Calculated properties

MnFe3Co (Imm2, orthorhombic), (110) face, film thickness 4.0 Å by DFT (PBEsol) (remark: doubtful) => net magnetic moment 0.8 μB/atom
Mg2ZnNiO4 (Pm, monoclinic) by DFT (PBEsol) => net magnetic moment 0.2 μB/atom
Y3PdAl3Si2, (10-10) film, about 12 Å thick (on the ordered crystal's own axes), with Gd for the outermost Y by HSE06 hybrid DFT => net magnetic moment 0.8 μB/atom
La2ZnVO6 (R-3), (11-20) surface, 5.6 Å film by r2SCAN+D3(BJ) => net magnetic moment 0.1 μB/atom
CrGa2S4 (P-3m1, trigonal), freestanding sheet, 1L by OFR2 => net magnetic moment 0.5 μB/atom
CoAgCu4 (P4mm) by HISS (remark: doubtful: the run may have ended in a false, metastable or unconverged electronic or spin state) => net magnetic moment 0.4 μB/atom
Fe8Al2Si (C2/m, monoclinic) by HISS => net magnetic moment 1.9 μB/atom
FeSbTe (Pnma) by DFT (PBEsol) (remark: not the ground state) => net magnetic moment 0.8 μB/atom